First-principles data

Compound & Symmetry & Case & Method & Result \\
\hline
theta-Al2O3 & - & fluorine incorporated on the oxygen sublattice adjacent to magnesium incorporated on the aluminum sublattice & HSE06 & (+1/0) thermodynamic transition level above the valence band edge 0.15 eV; donor ionization energy (+1/0) 6.42 eV; (0/-2) thermodynamic transition level above the valence band edge 6.43 eV; (0/-2) thermodynamic transition level below the conduction band edge 0.14 eV \\
Sc6S5 & C2/m & (001) surface, ending in half a plane of S over 3 Sc & r2SCAN & displacement of surface sulfur atoms away from the middle of the slab 0.02 Å \\
AlN & P42/mnm & Eu on Al's site, in the growth that favours it most & r²SCAN with HSE06 band edges & defect formation energy with E_F halfway between the VBM and CBM 2.49 eV \\
Ba2MgUO6 (barium magnesium uranium oxide) & Fm-3m & neutral vacancy on the oxygen sublattice, oxygen chemical potential at its upper limit & r2SCAN & formation energy E_f 4.7 eV \\
MgP2 & P43212 & (101) surface, ending in Mg (out of MgP) over P (out of MgP) and P, from the bulk band edges & HSE06 & electron affinity χ 3.2 eV \\
Ba2VN3 (barium vanadium nitride) & Cmce & (001)-oriented surface, N termination above Ba, from the bulk band edges & HSE06 & electron affinity χ 1.5 eV \\
Ba3Sn2P4 (barium tin phosphide) & P21/c & (10-1)-oriented surface, Sn termination above P & r²SCAN+rVV10 & displacement of surface tin atoms away from the middle of the slab -0.72 Å \\
Cu2InAlSe3S & P1 & (100) surface, ending in Cu over Se, from the bulk band edges & HSE06 & ionization potential 5.9 eV \\